Relaxed structures from a DFT study of Rh on Co's site at the basal ⟨a⟩ edge dislocation in Co (P63/mmc)

They can include metastable forms and reference structures, such as a clean host or a free molecule. Learned potentials proposed many of the starting structures, and made any amorphous part.

The defect in the dipole's cell (Co743Rh, net moment 1234.1 μB), relaxed in RPBE with the first 502 atoms held:
744
Lattice="39.1538 0 0 0.0682 24.4975 2.1788 0 0 8.7151" pbc="T T T"
Co 9.427 5.296 0.511
Co 12.111 5.293 0.528
Co 4.012 5.225 0.642
Co 6.728 5.303 0.561
Co 14.832 5.261 0.603
Co 38.115 0.956 0.746
Co 1.569 1.085 0.725
Co 4.181 1.202 0.7
Co 14.694 1.227 0.691
Co 6.795 1.272 0.68
Co 9.428 1.291 0.673
Co 12.07 1.279 0.676
Co 25.227 4.828 0.71
Co 27.77 4.785 0.712
Co 30.311 4.782 0.713
Co 32.853 4.818 0.712
Co 22.678 4.904 0.705
Co 35.397 4.888 0.71
Co 20.113 5.01 0.694
Co 37.952 4.985 0.704
Co 1.378 5.101 0.686
Co 17.511 5.135 0.667
Co 35.516 0.841 0.763
Co 5.88 9.446 0.857
Co 10.704 9.447 0.927
Co 8.297 9.457 0.914
Co 13.114 9.45 0.887
Co 8.098 3.301 1.234
Co 10.758 3.294 1.22
Co 2.815 3.167 1.345
Co 16.056 3.208 1.316
Co 5.452 3.277 1.287
Co 13.414 3.287 1.257
Co 31.605 2.765 1.446
Co 34.178 2.823 1.438
Co 36.756 2.914 1.421
Co 0.197 3.033 1.391
Co 18.688 3.068 1.37
Co 26.546 6.84 1.409
Co 29.05 6.818 1.407
Co 31.555 6.834 1.409
Co 24.046 6.899 1.417
Co 34.058 6.886 1.416
Co 21.556 6.989 1.432
Co 36.555 6.968 1.428
Co 39.034 7.077 1.449
Co 31.516 10.929 1.363
Co 33.972 10.98 1.388
Co 36.426 11.074 1.426
Co 36.335 15.195 1.408
Co 19.091 7.109 1.463
Co 2.326 7.209 1.496
Co 16.668 7.256 1.538
Co 38.873 11.199 1.466
Co 2.159 11.333 1.507
Co 16.831 11.371 1.524
Co 38.774 15.333 1.453
Co 2.073 15.455 1.482
Co 4.541 15.55 1.504
Co 7.018 15.61 1.521
Co 9.498 15.634 1.53
Co 11.977 15.621 1.527
Co 14.454 15.571 1.511
Co 4.726 7.351 1.606
Co 4.603 11.448 1.552
Co 7.053 11.51 1.598
Co 9.497 11.519 1.625
Co 11.937 11.513 1.614
Co 14.385 11.471 1.573
Co 7.105 7.394 1.748
Co 14.284 7.38 1.679
Co 9.499 7.357 1.81
Co 11.901 7.366 1.789
Co 8.084 5.301 2.708
Co 10.768 5.293 2.689
Co 13.466 5.29 2.739
Co 2.685 5.163 2.847
Co 16.184 5.202 2.819
Co 5.364 5.279 2.782
Co 24.104 8.946 2.848
Co 26.58 8.887 2.831
Co 29.059 8.865 2.824
Co 31.539 8.88 2.83
Co 34.017 8.931 2.846
Co 33.962 13.03 2.791
Co 36.408 13.135 2.837
Co 36.248 17.255 2.838
Co 36.815 0.895 2.934
Co 0.264 1.021 2.915
Co 2.875 1.147 2.892
Co 5.487 1.244 2.867
Co 16.001 1.18 2.883
Co 8.109 1.286 2.854
Co 10.75 1.288 2.852
Co 13.384 1.26 2.861
Co 26.499 4.802 2.89
Co 29.041 4.779 2.891
Co 31.582 4.795 2.891
Co 34.124 4.849 2.89
Co 23.953 4.862 2.887
Co 36.673 4.933 2.886
Co 0.084 5.042 2.875
Co 21.398 4.954 2.88
Co 18.818 5.07 2.862
Co 21.639 9.041 2.872
Co 36.488 9.019 2.867
Co 38.945 9.135 2.894
Co 19.189 9.169 2.905
Co 2.234 9.27 2.934
Co 38.848 13.268 2.879
Co 2.138 13.397 2.919
Co 38.682 17.392 2.898
Co 2 17.507 2.923
Co 4.494 17.596 2.936
Co 14.507 17.618 2.94
Co 6.996 17.656 2.944
Co 9.501 17.681 2.947
Co 12.005 17.668 2.946
Co 1.774 21.559 2.94
Co 4.356 21.657 2.92
Co 6.929 21.723 2.91
Co 12.077 21.736 2.91
Co 14.652 21.68 2.919
Co 9.502 21.751 2.907
Co 34.22 0.796 2.95
Co 16.754 9.315 2.956
Co 4.665 9.403 2.997
Co 14.325 9.43 3.032
Co 4.591 13.5 2.958
Co 14.402 13.522 2.971
Co 7.047 13.562 2.987
Co 9.499 13.581 2.998
Co 11.949 13.57 2.994
Co 35.703 21.3 3.024
Co 38.328 21.434 2.974
Co 9.501 9.449 3.107
Co 7.091 9.462 3.068
Co 11.908 9.45 3.091
Co 6.774 3.299 3.437
Co 9.428 3.297 3.399
Co 12.088 3.293 3.412
Co 1.503 3.099 3.549
Co 17.375 3.14 3.523
Co 4.133 3.23 3.496
Co 14.736 3.26 3.465
Co 32.892 2.789 3.622
Co 35.466 2.864 3.609
Co 38.051 2.971 3.586
Co 27.798 6.824 3.586
Co 30.302 6.821 3.586
Co 22.799 6.94 3.602
Co 25.295 6.865 3.591
Co 32.807 6.855 3.591
Co 35.308 6.923 3.6
Co 20.319 7.046 3.622
Co 37.798 7.02 3.615
Co 1.109 7.141 3.646
Co 32.744 10.949 3.552
Co 35.2 11.022 3.585
Co 37.65 11.134 3.625
Co 35.12 15.127 3.555
Co 37.553 15.265 3.612
Co 0.845 15.397 3.647
Co 3.142 19.59 3.646
Co 5.689 19.667 3.643
Co 8.231 19.712 3.642
Co 10.772 19.718 3.642
Co 13.314 19.685 3.644
Co 36.955 23.383 3.635
Co 0.411 23.512 3.613
Co 3.012 23.633 3.595
Co 5.606 23.722 3.579
Co 13.402 23.739 3.573
Co 15.998 23.662 3.589
Co 8.2 23.768 3.565
Co 10.802 23.773 3.561
Co 17.873 7.18 3.671
Co 3.531 7.281 3.721
Co 0.939 11.266 3.665
Co 18.051 11.304 3.68
Co 3.38 11.396 3.708
Co 15.61 11.429 3.727
Co 3.305 15.506 3.672
Co 5.779 15.585 3.692
Co 8.258 15.627 3.706
Co 10.738 15.632 3.709
Co 13.216 15.601 3.699
Co 37.147 19.369 3.677
Co 0.583 19.487 3.654
Co 34.343 23.275 3.661
Co 15.473 7.331 3.782
Co 5.828 11.487 3.755
Co 8.277 11.519 3.794
Co 10.717 11.517 3.803
Co 13.16 11.499 3.775
Co 5.916 7.396 3.861
Co 13.095 7.382 3.925
Co 8.299 7.373 3.97
Co 10.701 7.354 3.988
Co 6.728 5.302 4.919
Co 9.427 5.296 4.868
Co 12.111 5.294 4.886
Co 14.694 1.227 5.049
Co 6.795 1.272 5.037
Co 9.428 1.291 5.031
Co 12.07 1.279 5.034
Co 1.378 5.101 5.043
Co 17.511 5.135 5.024
Co 4.011 5.226 4.999
Co 14.831 5.261 4.96
Co 25.342 8.911 5.017
Co 27.82 8.871 5.004
Co 30.299 8.868 5.004
Co 32.779 8.901 5.016
Co 22.87 8.989 5.038
Co 35.254 8.971 5.035
Co 35.186 13.076 4.993
Co 37.628 13.2 5.037
Co 35.048 17.182 4.961
Co 35.516 0.841 5.121
Co 38.115 0.956 5.104
Co 1.569 1.085 5.083
Co 4.181 1.202 5.058
Co 25.227 4.828 5.067
Co 27.77 4.785 5.07
Co 30.311 4.782 5.07
Co 32.853 4.818 5.07
Co 22.678 4.904 5.063
Co 35.397 4.888 5.068
Co 20.113 5.01 5.052
Co 37.952 4.985 5.061
Co 20.412 9.102 5.065
Co 37.719 9.074 5.058
Co 1.014 9.201 5.09
Co 17.97 9.241 5.106
Co 3.45 9.34 5.14
Co 0.915 13.334 5.078
Co 3.363 13.453 5.117
Co 15.628 13.481 5.131
Co 37.459 17.326 5.054
Co 0.76 17.452 5.092
Co 3.245 17.555 5.109
Co 5.744 17.63 5.119
Co 13.257 17.647 5.123
Co 8.248 17.673 5.125
Co 10.753 17.679 5.126
Co 0.477 21.499 5.134
Co 3.067 21.612 5.108
Co 5.642 21.695 5.093
Co 8.215 21.742 5.087
Co 10.789 21.749 5.087
Co 13.364 21.713 5.092
Co 5.88 9.446 5.214
Co 15.539 9.382 5.171
Co 13.114 9.45 5.245
Co 5.819 13.536 5.153
Co 8.274 13.576 5.174
Co 10.724 13.579 5.176
Co 13.175 13.552 5.164
Co 37.018 21.367 5.176
Co 10.704 9.447 5.285
Co 8.297 9.457 5.272
Co 5.452 3.278 5.645
Co 8.099 3.301 5.591
Co 10.759 3.294 5.577
Co 13.414 3.287 5.615
Co 0.197 3.033 5.748
Co 18.688 3.068 5.727
Co 2.815 3.167 5.703
Co 16.056 3.208 5.674
Co 31.516 10.929 5.72
Co 33.972 10.98 5.746
Co 6.902 23.75 5.75
Co 9.5 23.775 5.739
Co 12.103 23.761 5.744
Co 31.605 2.765 5.803
Co 34.178 2.823 5.795
Co 36.756 2.914 5.778
Co 26.546 6.84 5.767
Co 29.05 6.818 5.765
Co 31.555 6.834 5.767
Co 24.046 6.899 5.774
Co 34.058 6.886 5.774
Co 21.556 6.989 5.789
Co 36.555 6.968 5.786
Co 19.091 7.109 5.82
Co 39.034 7.077 5.806
Co 36.426 11.074 5.784
Co 38.873 11.199 5.823
Co 36.335 15.195 5.766
Co 38.774 15.333 5.81
Co 2.073 15.455 5.839
Co 38.447 19.429 5.842
Co 1.865 19.542 5.828
Co 4.416 19.633 5.823
Co 6.96 19.694 5.821
Co 9.501 19.72 5.82
Co 12.043 19.706 5.822
Co 14.587 19.655 5.824
Co 35.649 23.324 5.827
Co 38.261 23.447 5.803
Co 1.712 23.575 5.783
Co 4.309 23.683 5.766
Co 14.7 23.706 5.76
Co 2.326 7.209 5.854
Co 16.668 7.256 5.895
Co 2.159 11.333 5.865
Co 4.603 11.448 5.91
Co 16.831 11.371 5.882
Co 14.385 11.471 5.93
Co 4.541 15.55 5.861
Co 7.018 15.61 5.879
Co 9.498 15.634 5.888
Co 11.977 15.621 5.884
Co 14.454 15.571 5.869
Co 35.831 19.305 5.878
Co 4.726 7.352 5.964
Co 14.284 7.38 6.036
Co 7.053 11.51 5.956
Co 9.497 11.519 5.982
Co 11.937 11.513 5.972
Co 7.105 7.393 6.106
Co 11.901 7.366 6.147
Co 9.498 7.357 6.167
Co 10.768 5.293 7.047
Co 5.364 5.28 7.14
Co 8.084 5.301 7.065
Co 13.467 5.29 7.097
Co 33.962 13.03 7.148
Co 2.875 1.147 7.249
Co 5.487 1.244 7.225
Co 16.001 1.18 7.24
Co 8.109 1.286 7.211
Co 10.75 1.288 7.21
Co 13.385 1.26 7.218
Co 26.499 4.802 7.247
Co 29.041 4.779 7.249
Co 31.582 4.795 7.249
Co 34.124 4.849 7.248
Co 23.953 4.862 7.244
Co 36.673 4.933 7.244
Co 0.084 5.042 7.233
Co 21.398 4.954 7.237
Co 18.818 5.07 7.22
Co 2.685 5.163 7.205
Co 16.184 5.202 7.176
Co 24.104 8.946 7.205
Co 26.58 8.887 7.188
Co 29.059 8.865 7.181
Co 31.539 8.88 7.188
Co 34.017 8.931 7.204
Co 21.639 9.041 7.229
Co 36.488 9.019 7.225
Co 36.408 13.135 7.194
Co 38.848 13.268 7.237
Co 36.248 17.255 7.195
Co 34.22 0.796 7.308
Co 36.815 0.895 7.292
Co 0.264 1.021 7.273
Co 38.945 9.135 7.252
Co 19.189 9.169 7.262
Co 2.234 9.27 7.291
Co 16.754 9.314 7.314
Co 2.138 13.397 7.276
Co 4.591 13.5 7.315
Co 14.402 13.522 7.328
Co 7.047 13.562 7.345
Co 38.682 17.392 7.256
Co 2 17.507 7.28
Co 4.494 17.596 7.293
Co 14.507 17.618 7.297
Co 6.996 17.656 7.302
Co 9.501 17.681 7.305
Co 12.005 17.668 7.304
Co 38.328 21.434 7.332
Co 1.774 21.558 7.298
Co 4.356 21.658 7.278
Co 6.929 21.723 7.268
Co 12.077 21.736 7.267
Co 14.652 21.68 7.276
Co 9.502 21.751 7.265
Co 4.665 9.403 7.354
Co 14.325 9.43 7.389
Co 7.091 9.461 7.426
Co 11.908 9.45 7.449
Co 9.499 13.581 7.356
Co 11.949 13.57 7.351
Co 35.703 21.3 7.382
Co 9.501 9.449 7.464
Co 6.773 3.299 7.794
Co 9.428 3.296 7.756
Co 12.088 3.293 7.769
Co 14.736 3.26 7.823
Co 38.051 2.971 7.944
Co 1.503 3.099 7.906
Co 17.375 3.14 7.881
Co 4.133 3.23 7.853
Co 27.798 6.824 7.944
Co 30.302 6.821 7.944
Co 25.295 6.865 7.948
Co 32.807 6.855 7.948
Co 32.744 10.949 7.909
Co 35.2 11.022 7.943
Co 35.12 15.127 7.912
Co 5.605 23.722 7.937
Co 13.402 23.739 7.93
Co 15.998 23.662 7.947
Co 8.2 23.768 7.922
Co 10.802 23.773 7.919
Co 32.892 2.789 7.979
Co 35.466 2.864 7.967
Co 22.799 6.94 7.959
Co 35.308 6.923 7.958
Co 20.319 7.046 7.98
Co 37.798 7.02 7.973
Co 1.109 7.141 8.003
Co 17.873 7.18 8.028
Co 37.65 11.134 7.982
Co 0.939 11.266 8.022
Co 18.051 11.304 8.037
Co 37.553 15.265 7.969
Co 0.845 15.397 8.005
Co 3.305 15.506 8.03
Co 5.779 15.585 8.049
Co 37.147 19.368 8.035
Co 0.583 19.487 8.012
Co 3.142 19.59 8.003
Co 5.689 19.667 8
Co 8.231 19.712 7.999
Co 10.772 19.718 8
Co 13.314 19.685 8.001
Co 34.343 23.275 8.018
Co 36.955 23.383 7.993
Co 0.411 23.512 7.971
Co 3.012 23.633 7.953
Co 3.531 7.281 8.078
Co 15.473 7.33 8.139
Co 3.38 11.396 8.066
Co 15.61 11.429 8.085
Co 5.828 11.487 8.112
Co 13.16 11.5 8.132
Co 8.258 15.627 8.063
Co 10.738 15.632 8.067
Co 13.216 15.601 8.056
Co 5.916 7.397 8.218
Co 8.276 11.519 8.152
Co 10.717 11.517 8.16
Co 8.298 7.372 8.327
Co 10.701 7.354 8.346
Co 13.095 7.382 8.282
Co 35.186 13.076 9.35
Co 35.048 17.182 9.318
Co 25.342 8.911 9.374
Co 27.82 8.871 9.362
Co 30.299 8.868 9.361
Co 32.779 8.901 9.373
Co 22.87 8.989 9.395
Co 35.254 8.971 9.392
Co 20.412 9.102 9.423
Co 37.719 9.074 9.416
Co 1.014 9.201 9.448
Co 37.628 13.2 9.395
Co 0.915 13.334 9.435
Co 37.459 17.326 9.411
Co 0.76 17.452 9.449
Co 5.642 21.695 9.45
Co 8.215 21.742 9.444
Co 10.789 21.749 9.444
Co 13.364 21.713 9.449
Co 17.97 9.241 9.464
Co 3.45 9.34 9.498
Co 15.539 9.382 9.529
Co 3.363 13.453 9.475
Co 5.819 13.536 9.511
Co 15.628 13.481 9.489
Co 8.274 13.576 9.531
Co 10.724 13.579 9.534
Co 13.175 13.551 9.521
Co 3.245 17.555 9.466
Co 5.744 17.63 9.477
Co 13.257 17.647 9.48
Co 8.248 17.673 9.482
Co 10.753 17.679 9.484
Co 37.018 21.367 9.533
Co 0.477 21.499 9.492
Co 3.066 21.612 9.465
Co 1.712 23.575 10.14
Co 4.309 23.683 10.124
Co 6.902 23.75 10.108
Co 14.7 23.706 10.117
Co 9.5 23.776 10.097
Co 12.103 23.761 10.102
Co 35.831 19.305 10.236
Co 38.447 19.429 10.2
Co 1.865 19.542 10.185
Co 4.416 19.632 10.18
Co 6.96 19.694 10.178
Co 9.501 19.72 10.178
Co 12.043 19.706 10.179
Co 14.587 19.655 10.181
Co 35.649 23.324 10.184
Co 38.261 23.447 10.16
Co 19.922 0.989 0.741
Co 17.308 1.122 0.717
Co 27.725 0.734 0.791
Co 30.328 0.729 0.792
Co 25.126 0.776 0.777
Co 32.925 0.763 0.779
Co 22.528 0.867 0.76
Co 24.244 15.061 1.343
Co 29.032 2.749 1.447
Co 23.881 2.839 1.431
Co 26.456 2.773 1.443
Co 21.294 2.941 1.408
Co 26.616 10.933 1.365
Co 29.067 10.916 1.357
Co 24.161 10.993 1.392
Co 21.71 11.097 1.435
Co 21.822 15.229 1.415
Co 19.269 11.234 1.478
Co 19.38 15.366 1.46
Co 16.924 15.484 1.489
Co 29.08 17.144 2.544
Co 26.679 17.122 2.59
Co 31.479 17.115 2.584
Co 29.071 12.98 2.729
Co 31.512 12.982 2.747
Co 24.291 17.056 2.742
Co 33.858 17.119 2.71
Co 24.179 13.037 2.798
Co 26.63 12.979 2.752
Co 21.734 13.157 2.839
Co 21.912 17.289 2.849
Co 23.828 0.815 2.948
Co 21.226 0.925 2.929
Co 18.615 1.056 2.908
Co 19.297 13.302 2.888
Co 16.854 13.429 2.931
Co 19.475 17.423 2.902
Co 17 17.534 2.926
Co 17.23 21.589 2.935
Co 26.424 0.748 2.965
Co 29.027 0.726 2.973
Co 31.627 0.74 2.966
Co 22.454 21.324 3.022
Co 19.827 21.468 2.966
Co 25.104 21.243 3.109
Co 27.764 21.212 3.13
Co 30.418 21.202 3.127
Co 33.067 21.208 3.081
Co 27.874 15.047 3.435
Co 30.28 15.046 3.434
Co 27.843 10.92 3.538
Co 30.291 10.919 3.537
Co 25.464 15.039 3.492
Co 32.692 15.042 3.482
Co 25.169 2.802 3.617
Co 27.744 2.756 3.624
Co 30.319 2.753 3.626
Co 22.59 2.885 3.599
Co 19.994 3.002 3.569
Co 22.933 11.04 3.592
Co 25.388 10.957 3.555
Co 20.489 11.164 3.636
Co 23.022 15.129 3.57
Co 20.598 15.297 3.619
Co 15.859 19.615 3.646
Co 21.208 23.413 3.626
Co 18.597 23.547 3.606
Co 18.152 15.428 3.654
Co 15.69 15.532 3.679
Co 34.492 19.244 3.732
Co 20.995 19.399 3.672
Co 18.413 19.518 3.654
Co 26.453 23.23 3.675
Co 29.093 23.214 3.682
Co 31.729 23.22 3.678
Co 23.824 23.295 3.654
Co 23.642 19.245 3.76
Co 26.429 19.213 3.839
Co 29.093 19.204 3.846
Co 31.774 19.196 3.812
Co 27.88 17.135 4.731
Co 30.283 17.134 4.732
Co 25.491 17.117 4.821
Co 32.669 17.1 4.816
Co 27.852 12.979 4.913
Co 30.291 12.979 4.912
Co 32.737 12.998 4.946
Co 25.403 13.003 4.954
Co 22.956 13.091 5.002
Co 20.517 13.23 5.043
Co 23.106 17.191 4.982
Co 27.726 0.733 5.149
Co 30.328 0.727 5.149
Co 25.126 0.776 5.134
Co 32.925 0.763 5.137
Co 22.526 0.866 5.116
Co 19.921 0.99 5.097
Co 17.307 1.122 5.074
Co 18.077 13.368 5.089
Co 20.696 17.356 5.062
Co 18.24 17.482 5.096
Co 15.755 17.579 5.113
Co 18.524 21.532 5.127
Co 15.939 21.639 5.103
Co 34.386 21.243 5.231
Co 23.77 21.26 5.234
Co 21.132 21.4 5.167
Co 26.432 21.211 5.299
Co 29.09 21.205 5.312
Co 31.746 21.199 5.286
Co 26.669 15.037 5.63
Co 31.484 15.038 5.632
Co 29.076 15.05 5.607
Co 26.616 10.932 5.721
Co 29.066 10.918 5.714
Co 24.161 10.992 5.75
Co 24.246 15.09 5.704
Co 33.905 15.071 5.696
Co 29.032 2.749 5.804
Co 23.881 2.838 5.789
Co 26.456 2.773 5.8
Co 21.294 2.94 5.765
Co 21.71 11.098 5.793
Co 19.269 11.234 5.836
Co 21.813 15.218 5.777
Co 19.377 15.364 5.818
Co 16.923 15.484 5.847
Co 19.698 19.461 5.839
Co 17.133 19.57 5.828
Co 33.038 23.241 5.85
Co 25.135 23.252 5.843
Co 22.517 23.353 5.816
Co 19.901 23.482 5.794
Co 17.296 23.609 5.776
Co 25.026 19.224 5.947
Co 22.297 19.331 5.866
Co 27.771 23.217 5.858
Co 30.413 23.211 5.859
Co 27.76 19.201 6.017
Co 30.429 19.201 6.016
Co 33.133 19.204 5.952
Co 26.69 17.106 6.935
Co 29.084 17.146 6.903
Co 31.481 17.115 6.941
Co 26.634 12.978 7.105
Co 29.073 12.98 7.087
Co 31.513 12.982 7.105
Co 33.858 17.119 7.068
Co 24.313 17.153 7.082
Co 24.175 13.038 7.153
Co 21.735 13.162 7.202
Co 19.298 13.301 7.245
Co 21.915 17.283 7.209
Co 26.425 0.749 7.321
Co 29.029 0.727 7.329
Co 31.628 0.74 7.323
Co 23.826 0.815 7.304
Co 21.224 0.928 7.286
Co 18.615 1.057 7.266
Co 16.854 13.429 7.289
Co 19.476 17.423 7.262
Co 17.001 17.534 7.284
Co 19.822 21.47 7.323
Co 17.229 21.589 7.292
Co 25.1 21.221 7.443
Co 33.067 21.208 7.439
Co 22.437 21.341 7.369
Co 27.761 21.204 7.485
Co 30.42 21.203 7.483
Co 25.46 15.022 7.829
Co 27.872 15.046 7.795
Co 30.279 15.045 7.791
Co 32.692 15.041 7.839
Co 19.994 3.003 7.927
Co 27.842 10.92 7.895
Co 30.291 10.919 7.894
Co 22.934 11.039 7.949
Co 25.388 10.957 7.911
Co 23.035 15.157 7.922
Co 25.169 2.8 7.975
Co 27.744 2.756 7.982
Co 30.319 2.753 7.984
Co 22.589 2.885 7.957
Co 20.489 11.165 7.993
Co 20.6 15.296 7.978
Co 18.154 15.428 8.012
Co 15.691 15.532 8.037
Co 23.598 19.287 8.04
Co 20.99 19.401 8.03
Co 18.412 19.518 8.011
Co 15.859 19.615 8.004
Co 26.451 23.229 8.028
Co 29.091 23.21 8.039
Co 31.728 23.22 8.035
Co 23.825 23.298 8.006
Co 21.206 23.419 7.985
Co 18.597 23.549 7.964
Co 26.421 19.19 8.136
Co 34.493 19.244 8.089
Co 29.094 19.206 8.206
Co 31.774 19.196 8.169
Co 27.886 17.145 9.092
Co 30.286 17.134 9.09
Co 25.519 17.009 9.163
Co 32.67 17.099 9.174
Co 25.407 13 9.307
Co 27.854 12.975 9.27
Co 30.292 12.979 9.27
Co 32.737 12.998 9.304
Co 23.132 17.227 9.333
Co 22.953 13.09 9.353
Co 20.517 13.233 9.403
Co 18.077 13.369 9.446
Co 20.706 17.357 9.418
Co 18.243 17.482 9.453
Co 15.756 17.579 9.47
Co 21.129 21.406 9.524
Co 18.523 21.533 9.485
Co 15.939 21.639 9.461
Co 26.448 21.231 9.635
Co 31.745 21.199 9.644
Co 34.385 21.243 9.588
Co 23.75 21.297 9.573
Co 29.094 21.208 9.669
Co 26.676 15.027 9.999
Co 31.485 15.038 9.99
Co 29.078 15.05 9.963
Co 33.905 15.071 10.054
Co 17.296 23.609 10.134
Co 22.29 19.342 10.222
Co 19.696 19.461 10.197
Co 17.134 19.57 10.186
Co 27.773 23.22 10.216
Co 30.413 23.213 10.217
Co 33.038 23.241 10.207
Co 25.137 23.256 10.201
Co 22.512 23.356 10.179
Co 19.9 23.484 10.153
Rh 25.002 19.19 10.289
Co 33.133 19.204 10.31
Co 27.761 19.211 10.374
Co 30.43 19.201 10.374
